DFT results

compound  space group  method  mean bond length between the Pt site and its 7 nearest neighbours [Å]
FePt3B4  Pm  PBEsol  2.376
FeCo2PtB4  Pm  PBEsol  2.255